When Dy4Sb3 [I-43d, cubic] is calculated with DFT-r2SCAN, the temperature coefficient of resistance (TCR) at 300 K is 0.34 % per K, the specific electrical resistance at 77 K is 26 μΩ·cm, the 8 nm wire resistivity at 300 K along the best of three axes is 140 μΩ·cm, the current-weighted average electron MFP ⟨ℓ⟩ at 300 K is 2.0 nm, the Drude momentum relaxation time at 300 K is 6.9 fs and the κ_e (Wiedemann–Franz, 300 K) is 6.0 W/(m·K). When BaIn2Te4 [Cccm] (at 600 K) is calculated with r2SCAN+rVV10, the cubic force at classical thermal amplitudes (% of harmonic) is 29, the percentage contribution of four-phonon processes to the scattering of heat-carrying phonons is 15 and the percentage of κ_lat carried by phonon coherences is 13. When RbCr3S5 [C2/m] (at 600 K) is calculated with DFT-r2SCAN, the median group velocity v_g of the heat carriers in the most thermally resistive direction is 1.8 km s⁻¹ and the median phonon scattering time for heat-carrying modes in the direction of poorest heat conduction is 12 ps. We ran r2SCAN and r2SCAN+rVV10 on NH4BAsO4F [Cc, monoclinic] (remark: signs depend on the cell's orientation) and found that its r31 is 1.89 pm/V, its r42 is 1.39 pm/V, its r33 is -1.33 pm/V, its r53 is 1.27 pm/V, its r21 is -1.17 pm/V and its r62 is -1.04 pm/V. We ran DFT-r2SCAN on Cs2LiVO4 [Cmc21, orthorhombic] and found that its F_vib(50 K) is 58 meV atom⁻¹, its F_vib(100 K) is 54 meV atom⁻¹, its F_vib(200 K) is 37 meV atom⁻¹, its F_vib(298 K) is 12 meV atom⁻¹, its F_vib(600 K) is -102 meV atom⁻¹ and its F_vib(1000 K) is -309 meV atom⁻¹. We ran DFT-r2SCAN on EuSn [Cmcm, orthorhombic] and found that its phonon cutoff frequency is 153 cm^-1, its centroid of the phonon DOS is 89 cm^-1, its Debye temperature θ_D from the average phonon frequency is 170 K, its largest phonon DOS gap is 13 cm^-1, its zero-point vibrational energy is 16.5 meV atom⁻¹ and its constant-volume specific heat (Cv, 298 K) is 0.181 J g⁻¹ K⁻¹. We ran HSE06 + SOC on conduction electrons in Ba4Sn3O10 [I4/mmm, tetragonal] and found that its thermopower S with 1e+18 carriers/cm³ at 300 K is -365 uV/K, its thermopower S with 1e+19 carriers/cm³ at 300 K is -180 uV/K and its thermopower S with 1e+20 carriers/cm³ at 300 K is -52 uV/K. We ran r2SCAN+U and HSE06 on Cs2CoSiO4 [Cmc21, orthorhombic] (remark: signs depend on the cell's orientation) and found that its e15 is -0.04 C m⁻², its e24 is 0.02 C m⁻², its e31 is 0.07 C m⁻², its e32 is 0.02 C m⁻² and its e33 is -0.01 C m⁻².